Calculated properties

We ran r2SCAN-D4//PBE0-D3(BJ) on the gas-phase reaction SiF4(NCMe) → SiF4 + MeCN (NCMe: acetonitrile) (remark: not checked against measurements; a ligand is only loosely held) and found that its bond dissociation enthalpy at 298 K is 12.4 kJ/mol.